amorphous Si3N4 surface with 4.3 NH2 nm⁻² and 4.3 NH nm⁻², reaction [C5H7O2]* + Mo(MeCp)(CO)2(NO) → [C5H7O2]Mo(MeCp)(CO)(NO)* + CO (Mo(MeCp)(CO)2(NO) = dicarbonyl(methylcyclopentadienyl)(nitrosyl)molybdenum) at a full inhibitor layer of acetylacetone (enol) (bound by Hacac + NH2* → C5H7O2* + NH3; 3.4 per nm²), less one molecule per cell,, 1.16 nm² supercell, gas pressure 10 Pa; transition-state theory on ωB97M-V//r2SCAN+rVV10 (remark: not checked against measurements; an unconfirmed saddle; its edge-sharing tetrahedra may be unusually reactive; one patch of a glass that a learned potential made; the slab has a lower form; with estimated vibrations); base-10 logarithm of the per-site net rate in s⁻¹ at 150 °C, assuming no competing reactions -14.1; base-10 logarithm of the per-site net rate in s⁻¹ at 250 °C, assuming no competing reactions -11.6; base-10 logarithm of the per-site net rate in s⁻¹ at 350 °C, assuming no competing reactions -9.8